First-principles data

When Fe3Ni in Cmmm is calculated with EAM (force field), the cell volume per atom is 11.4 Å^3/atom.
When the (11-20) surface of In4NP2As in R3m (8.2 Å film) is calculated with PBE, the E_vac − E_CBM is 4.44 eV.
We ran LDA on ZrTiSi₄ in Amm2 and found that its density of states N(E) averaged over approximately E_F ± 0.4 eV is 0.284 states/eV per atom.
We ran LDA on a neutral missing Sb atom in a sheet of AsSbSTe₂ (in-plane strain ε_xx = ε_yy = +1.6%, 35 atoms per cell) and found that its vertical height h between the lowest and highest atoms is 6.842 Å, its average outward displacement of the defect's nearest neighbors is 0.461 Å and its displacement d_max of the most displaced host atom is 0.526 Å.
We ran LDA on a sheet of HfSnS4 in C2/m (2 layers) and found that its ionization energy is 6.68 eV.
We ran HSE06 on a neutral missing Bi atom (site 2 of 3) in Bi₃SbSTe₅ in P1 (periodic cell with 30 atoms) (remark: doubtful) and found that its total magnetic moment per cell is 1 Bohr magnetons.
When Sc₂Ge₂S₅ in P3̄m1 is calculated with PBE (remark: doubtful: it includes the strain energy of another functional's geometry), the enthalpy of formation is -1.18 eV atom⁻¹.
When a nanosheet of silicon diselenide (SiSe₂) is calculated with PBEsol, the ionization energy is 5.98 eV.
When Ti₃AlN₄ in P4̄3m is calculated with PBEsol, the density of states N(E) averaged over approximately E_F ± 0.4 eV is 0.518 states/eV per atom.
When a neutral Cu interstitial in rhombohedral Sb2Se3 in R-3m (35-atom cell) is calculated with PBE+D3(BJ), the displacement d_max of the most displaced host atom is 0.209 Å.
Experimentally, CdF2 (fluorite, Fm-3m) has an electron affinity of 4 eV (single crystal, photoemission yield). When a cubic cadmium fluoride(1 1 1) slab (film 12.5 angstroms in thickness) is calculated with PBEsol, the E_vac − E_CBM is 5.18 eV.
When an AuCuSn₂(101̄0) slab in P3̄m1 (film 14.7 angstroms in thickness) is calculated with PBEsol (remark: doubtful), the density of states N(E) averaged over approximately E_F ± 0.2 eV is 0.391 states/eV per atom.
We ran PBEsol on a GaAl₄P₅(1 0 0) slab in I4̄ (film 4.4 angstroms in thickness) and found that its E_vac − E_CBM is 4.88 eV.
We ran optB88-vdW on an IrPt₃(1 1 0) slab in P4/mmm (film 5.9 angstroms in thickness) and found that its density of states N(E) averaged over approximately E_F ± 0.2 eV is 1.598 states/eV per atom.
We ran rev-vdW-DF2 on Ti₄CN₃ in C2/m and found that its computed bandgap is 0.00 eV.
When a neutral O interstitial in ScGe₂SbTe₅ in P3m1 (vs. pure elements, 36 atoms/cell) is calculated with r2SCAN+rVV10 (remark: doubtful: it includes the strain energy of another functional's geometry), the formation energy is -2.07 eV.
Measurements on AlN (P63mc) find an ionisation energy of 9.5 eV (air-exposed epitaxial film, unchanged after sputter and anneal, synchrotron ARUPS). When a zinc-blende aluminum nitride(1 1 0) slab (film 9.3 angstroms in thickness) is calculated with r2SCAN, the ionization energy is 5.82 eV.
When HfTa₂Nb₃N₆ in Cm is calculated with SevenNet-0 (machine-learned potential), the cell volume per atom is 11.1 Å^3/atom.
When Al₂AsSb in R3m is calculated with B3LYP, the computed largest energy gap near the Fermi level is 1.783 eV and the computed HOMO-LUMO energy gap ΔE_HL is 1.783 eV.
When Li₉Sb₂As in Cmcm is calculated with AM05, the electron effective mass is 0.28 mₑ.
We ran r2SCAN+D3(BJ)-ATM on TiAgAl₂ in P4/mmm (remark: without LO-TO splitting) and found that its top zone-centre optical mode is 304 cm^-1.
We ran PBE on a neutral Pd-on-As antisite defect in pyrite-type palladium diarsenide (periodic cell with 24 atoms) and found that its density of states N(E) averaged over approximately E_F ± 0.4 eV is 0.278 states/eV per atom.
We ran MACE-MPA-0 (machine-learned potential) on ZrTiFe₂H₂ in Amm2 and found that its lowest zone-centre optic mode frequency (negative when imaginary) is 102.3 cm^-1.
As measured, TiO2 (rutile, P42/mnm) has an electron affinity of 4 eV. When a rutile titanium dioxide(1 0 0) slab (film 9.3 angstroms in thickness) is calculated with PBE, the E_vac − E_CBM is 5.23 eV.